Simulation summary

Formula	Case	Theory	Remark	ΔE(upright or heaped − flat-lying) [eV]
Nb_4 cluster adsorbed on Mo(110)	unreacted with the surface	r2SCAN+rVV10	this method missed its lab check	2.78